Simulation summary

CsRbGeCl4 [I4mm] (+2% uniaxial strain along [110], other dimensions held) was studied in HSE, where its mean distance to the nearest neighbour equals 2.855 Å, its shortest distance from Ge to its first shell of neighbours equals 2.498 Å and its longest distance from Ge to its first shell of neighbours equals 2.896 Å.
Within r²SCAN, GaAl2P3 [Imm2] (+2% uniaxial strain along [100], other dimensions held) is found to have a mean distance to the nearest neighbour of 2.375 Å, a shortest distance from Al to its first shell of neighbours of 2.374 Å and a longest distance from Al to its first shell of neighbours of 2.389 Å.
Within r²SCAN, Ba4BiAsO8 [Cmmm] (on the lattice of Ba4BiSbO8) is found to have a mean distance to the nearest neighbour of 2.214 Å and a mean distance from the As site to its 6 nearest neighbours of 1.898 Å.
ZnGa2SeSTe2 [P1] (-3% biaxial strain in the (100) plane, other dimensions held) was studied in r²SCAN, where its mean distance to the nearest neighbour equals 2.398 Å, its shortest distance from S to its first shell of neighbours equals 2.284 Å and its longest distance from S to its first shell of neighbours equals 2.336 Å.
Within r²SCAN, zinc-blende GaN (+3% biaxial strain in the (110) plane, other dimensions held) is found to have a mean distance to the nearest neighbour of 1.980 Å, a shortest distance from Ga to its first shell of neighbours of 1.980 Å and a longest distance from Ga to its first shell of neighbours of 2.001 Å.
Within r²SCAN, BaCu2O2 [I4_1/amd] (+2.25% shear strain between [001] and [100]) is found to have a mean distance to the nearest neighbour of 1.986 Å, a shortest distance from O to its first shell of neighbours of 1.823 Å and a longest distance from O to its first shell of neighbours of 1.828 Å.
BaSnF6 [R-3m] (+2% uniaxial strain along [11-20], other dimensions held) was studied in r²SCAN, where its mean distance to the nearest neighbour equals 2.075 Å, its shortest distance from Sn to its first shell of neighbours equals 1.974 Å and its longest distance from Sn to its first shell of neighbours equals 1.975 Å.
SrPt4O8 [R-3m] (on the lattice of SrNi4O8) was studied in r²SCAN, where its mean distance to the nearest neighbour equals 2.029 Å and its mean distance from the Pt site to its 6 nearest neighbours equals 2.046 Å.
Within r²SCAN, LaNiZnSi [R3m] (on the lattice of LaNiZnAl) is found to have a mean distance to the nearest neighbour of 2.608 Å and a mean distance from the Si site to its 6 nearest neighbours of 2.550 Å.
BaFeO3 [Pm-3m] (-2.25% biaxial strain in the (001) plane, other dimensions held) was studied in GGA-PBEsol, where its mean distance to the nearest neighbour equals 2.065 Å, its shortest distance from O to its first shell of neighbours equals 1.899 Å and its longest distance from O to its first shell of neighbours equals 1.942 Å.
Within r²SCAN, Mg2ScCu3 [P4/mmm] (on the lattice of Mg2ScPd3) is found to have a mean distance to the nearest neighbour of 2.774 Å and a mean distance from the Cu site to its 14 nearest neighbours of 2.964 Å.
Mg5ZnTe6 [P-31m] (+2% uniaxial strain along [0001], other dimensions held) was studied in HSE, where its mean distance to the nearest neighbour equals 2.955 Å, its shortest distance from Zn to its first shell of neighbours equals 2.938 Å and its longest distance from Zn to its first shell of neighbours equals 2.938 Å.